Calculations on SnPb3O8 (space group Pm) with DFT-PBEsol yield a volume of 13.0 Å³ per atom.

With DFT-PBEsol, we obtain for Zr2Ni2GeSi (space group P4mm) a lowest optical phonon at the zone centre (negative if imaginary) of 127.8 cm⁻¹, a resistivity from phonons at 300 K (in the basal plane) of 24.55 μΩ cm, a resistivity from phonons at 300 K (along c) of 46.96 μΩ cm, an electron-phonon coupling constant λ of 0.213 and an electrons' mean free path at 300 K of 7.479 nm.

Calculations on BaCuSn3 (space group I4mm) (+0.5% biaxial strain in the (100) plane) with DFT-HSE06 (remark: without LO-TO splitting) yield a highest zone-center phonon of 167 cm⁻¹.

Calculations on half-Heusler MgPtSb (+0.5% (110) biaxial strain) with DFT-r2SCAN yield a density of 9.047 g/cm³, a mean distance to the nearest neighbour of 2.725 Å, a shortest distance from Sb to its first shell of neighbours of 2.726 Å, a longest distance from Sb to its first shell of neighbours of 2.733 Å and a strain normal to the (110) plane of -0.504 %.

With DFT-PBEsol, we obtain for Pd2B (space group Pnnm) (uniaxially strained by +2% along [001]) a calculated band gap of 0.00 eV.

Calculations on MgBeGe2P4 (space group I-4) (at the lattice parameters of MgBeSn2P4) with DFT-r2SCAN (remark: without LO-TO splitting) yield a highest zone-center phonon of 423 cm⁻¹.

With DFT (LDA), we obtain for Cs3RbN6Br2 (space group P4) a formation energy of -0.99 eV per atom.

With DFT-PBEsol, we obtain for sinoite (Si2N2O) (shear strain of +2.25% between the [001] and [100] directions) a static dielectric constant of 6.3. As measured, unstrained Si2N2O (orthorhombic, Cmc21) has a static permittivity of 6.1 (ceramic, sintered with Li2O additive).